Calculated properties

Ni at the coherent interface of Rh(111) with Ru(0001), one solute atom per 0.75 nm², matched at 1:1 surface cells, rotated by 0°, Ru strained by -0.6% and -0.6% | PBEsol (remark: not checked against measurements; an idealized interface, with no sites tried inside the Ru) | segregation energy at the preferred site with respect to the substitutional position in bulk Rh (negative = exothermic) -0.04 eV
Ti at the coincidence interface of Rh(111) with N-terminated WC-type TaN(0001), substituting on the most open Rh site, one solute atom per 1.00 nm², matched at 16:13 surface cells, rotated by 13.9°, TaN strained by 1.5% and 1.5% | r2SCAN (remark: not checked against measurements; an idealized interface, with no sites tried inside the TaN) | segregation energy relative to a substitutional site in bulk Rh (negative = favorable segregation) -0.11 eV